Calculated properties

formula & system & theory & remark & result \\
\hline
bare W(110) & reaction [C2H3O2]* + MoO2Cl2 → Cl* + [C2H3O2]MoO2Cl* at a full inhibitor layer of acetic acid (bound by AcOH → C2H3O2* + ½ H2; 7.4 per nm²), less one molecule per cell,, 1.48 nm² cell & optB88-vdW//r2SCAN+rVV10 & not checked against measurements; from a constrained structure, not a true saddle & ΔE‡ relative to the separated reactants 0.05 eV; energy barrier with respect to the adsorbed state 1.24 eV \\
aqueous equilibrium [Y(H2O)8]³⁺ + C2H4O7P2⁴⁻ ⇌ [Y(C2H5O7P2)(OH)(H2O)6]⁻ + H2O & ligand, in any protonation state: 1-hydroxyethane-1,1-diphosphonate & r2SCAN-D4/SMD//B3LYP-D4 with no outer waters & the same calculation in ωB97M-V/SMD missed its lab check; the method's mean absolute error on like measurements is 8.8 log units & log10 of the stability constant at 25 °C 29.4 \\
appearance of H⁺ from gaseous WH$_{2}$F$_{2}$ under electron impact (co-products: WHF$_{2}$ + 2 e⁻) & - & B2GP-PLYP-D3(BJ)//ωB97X-D3(BJ) & not checked against measurements; a ground state's spin is unsure & 0 K thermochemical limit for the reaction 16.50 eV \\
one added water molecule (whole or as two hydroxyls) in amorphous Ga-Zn oxide (Ga:Zn = 1:2) & charge 0, as two hydroxyls, with O bonded to Ga at 1.90 Å, Zn at 2.02 Å, Zn at 2.43 Å, and O bonded to Zn at 1.96 Å, Zn at 1.97 Å & r²SCAN & a learned potential made the glass & maximum harmonic wavenumber ν̃_max of the defect atoms, host held fixed 3387 cm⁻¹; avg. Bader charge per atom of that O -1.31 e \\
aqueous conversion of [Fe(C2H3N3)2(H2O)4]³⁺ (octahedral, sextet, ligand bound by 2 ring N, protonated at ring N ×2) to [Fe(C2H3N3)(C2H4N3)(OH)(H2O)3]³⁺ (octahedral, sextet, ligand bound by 2 ring N, protonated at ring N ×3) & balanced by liquid water; ligand, in any protonation state: 1,2,4-triazole & ωB97M-V/SMD//B3LYP-D4 with 12 explicit outer waters and a learned potential's vibrations & not checked against measurements; unsure by about 10 kJ/mol & standard Gibbs energy change at 25 °C 20.0 kJ/mol \\
2 Au atoms clustered on an α-cristobalite SiO$_{2}$(101) surface having 4.9 single surface hydroxyls (one OH per Si) per nm² & no reaction with the surface & GGA-PBEsol & the same calculation in r2SCAN+rVV10 missed its lab check; may include a change of the surface itself; the flat form isn't level & energy of the heaped or upright form less the flat-lying form -0.31 eV \\
p(2×1)-O/Mo(110) (0.5 ML, threefold hollow) & surface Mo atom (bonded to 2 O and 10 Mo, and to O of the adsorbate; 1.1 Å below the adsorbate-free surface's top heavy atom) beside intact adsorbed tricarbonyl(1,3-cyclohexadiene)ruthenium, areal coverage of 0.89 per square nanometer & RPBE ΔSCF on r2SCAN+rVV10 geometries & its lab check passed, but had no case like this; at best metastable, as a reacted form is lower & Mo 3d5/2 BE (vs. E$_{F}$, one-point calibration to experiment) 228.31 eV; Mo 3d5/2 chemical shift referenced to the substrate's own Mo 3d5/2 line 0.41 eV \\
SiCl$_{4}$/Co(0001) adsorption system & - & optB88-vdW//rev-vdW-DF2 & the same calculation in rev-vdW-DF2 missed its lab check on binding energies & ΔG$_{ads}$ (harmonic approximation, 200 °C, 10 Pa) 0.62 eV; ΔG$_{ads}$ (harmonic approximation, 300 °C, 10 Pa) 0.85 eV; ΔG$_{ads}$ (harmonic approximation, 400 °C, 10 Pa) 1.07 eV \\